First-principles data

According to LDA (VWN), FeIr₂Rh [I4̄m2] has an average DOS within approximately ±0.2 eV of the Fermi level of 1.157 states/eV per atom, an avg. Fermi velocity vF of 3.442 10⁵ m/s, a degree of spin polarisation around EF of 1.47 % and a max. atomic spin moment ms of 2.458 Bohr magnetons.
According to GAM, SrAgZnGa₂ [I4̄m2] has a theoretical band gap Eg of 0.0 eV.